Simulation summary

Within DFT-PBE, the orthorhombic ZrTiO₄ (010) surface [#18] (7.7 Å thick) is found to have an ionisation energy of 6.41 eV.
Within DFT-r2SCAN, the hexagonal La₂O₂S (112̄0) surface (10.2 Å thick) is found to have an ionisation energy of 4.32 eV.
the orthorhombic Bi₂Se₃ (100) surface [#62] (5.8 Å thick) was studied in DFT-HSE06, where its ionisation energy equals 5.76 eV.
Within DFT-PBEsol, the (001) surface of HfZrO4 [P21] (10.4 Å film) is found to have an ionisation energy of 4.56 eV.
Within PBE0, the thortveitite-type Cd₂V₂O₇ (110) surface (11.1 Å thick) is found to have an ionisation energy of 8.65 eV.
Within DFT-PBEsol, the beta-Li₅AlO₄ (010) surface (6.4 Å thick) is found to have an ionisation energy of 4.87 eV.
Within DFT (LDA), the orthorhombic Cd₂SnO₄ (010) surface [#55] (5.0 Å thick) is found to have an ionisation energy of 6.04 eV.
Within rSCAN, a freestanding sheet of ScSbSeTe₂ (remark: doubtful) is found to have an ionisation energy of 6.13 eV.
Within PBE+D3(BJ), the (11-20) surface of MgGeN2 [P3m1] (8.1 Å film) is found to have an ionisation energy of 4.75 eV.
Within HSE06@PBE, the monoclinic In₂GaAlN₄ (010) surface [#8] (6.7 Å thick) is found to have an ionisation energy of 6.20 eV.
A sheet of Sb2Te3 [R-3m] (2 layers) was studied in PBE+D3(BJ), where its ionisation energy equals 4.65 eV.
Within HSE06@PBE, the (100) surface of In2SeS [Pmn21] (8.2 Å film) is found to have an ionisation energy of 6.28 eV.
the CdGeP₂ chalcopyrite (110) surface (10.1 Å thick) was studied in DFT-r2SCAN, where its ionisation energy equals 5.59 eV.
A freestanding sheet of GaGeTe was studied in HSE03, where its ionisation energy equals 5.24 eV.
A freestanding sheet of monoclinic Ge₄SSeTe₂ [#6] (1L) was studied in DFT-r2SCAN (remark: doubtful), where its ionisation energy equals 4.62 eV.
Within DFT-HSE06, the chalcopyrite AgAlSe₂ (110) surface [#122] (10.7 Å thick) is found to have an ionisation energy of 6.46 eV.
Within DFT-PBE, the (001) surface of tetragonal BaO2 [I4/mmm] (10.4 Å film) is found to have an ionisation energy of 4.38 eV.
Within PBEsol+D3(BJ), the chalcopyrite CaGeN₂ (110) surface (3.8 Å thick) is found to have an ionisation energy of 4.40 eV.
the cubic Rb₂NiF₆ (110) surface [#225] (5.9 Å thick) was studied in DFT-PBE, where its ionisation energy equals 7.75 eV.
The (110) surface of Pb3S2Se [I4/mmm] (9.0 Å film) was studied in LAK, where its ionisation energy equals 4.49 eV.
the LiNbO3-type LiTaO₃ (112̄0) surface (5.1 Å thick) was studied in DFT-PBEsol, where its ionisation energy equals 6.35 eV.
the rhombohedral InBNAs (112̄0) surface [#160] (6.9 Å thick) was studied in DFT-PBE, where its ionisation energy equals 4.65 eV.
In experiments on SiO2 (amorphous), the ionisation energy is 9.4 eV. Within DFT-PBE, the alpha-cristobalite SiO₂ (001) surface (8.6 Å thick) is found to have an ionisation energy of 7.90 eV.
Within DFT (LDA), a freestanding sheet of trigonal MoSSe [#164] (2L) is found to have an ionisation energy of 4.82 eV.